Simulation summary

## dicobalt silicide (Fm-3m)
HSE results
remark: doubtful; without LO-TO splitting
ω_max(Γ): 651 1/cm

## ZrTa2C (Cmmm), (001) in-plane biaxial strain of +2%
r²SCAN results
remark: without LO-TO splitting
ω_max(Γ): 733 1/cm

## PtSi4C4Sn (P3m1), +1% biaxial strain in the (11-20) plane
PET-OMat-S (machine-learned potential) results
remark: without LO-TO splitting
ω_max(Γ): 852 1/cm

## RhSn (P6_3/mmc)
GGA-PBEsol results
remark: without LO-TO splitting
ω_max(Γ): 209 1/cm

## SnSi4O9 (C2)
r²SCAN results
remark: without LO-TO splitting
ω_max(Γ): 1105 1/cm

## WSTe (P-3m1)
optB88-vdW results
remark: without LO-TO splitting
ω_max(Γ): 344 1/cm

## Pb2CdSnSe4 (R3m)
GGA-PBEsol results
remark: without LO-TO splitting
ω_max(Γ): 157 1/cm

## half-Heusler TiIrAs, at a pressure of 2 GPa
HISS results
remark: without LO-TO splitting
ω_max(Γ): 276 1/cm

## Ba2BiI (R-3m)
GGA-PBEsol results
remark: without LO-TO splitting
ω_max(Γ): 102 1/cm

## KIF2 (P6_3/mmc), (10-10) in-plane biaxial strain of -1.5%
HSEsol results
remark: without LO-TO splitting
ω_max(Γ): 494 1/cm

## Fe8Ga (I4/mmm)
r²SCAN results
remark: without LO-TO splitting
ω_max(Γ): 294 1/cm

## CsKSb2SSe3 (P1), (001) in-plane biaxial strain of -2.25%
GGA-PBEsol results
remark: without LO-TO splitting
ω_max(Γ): 317 1/cm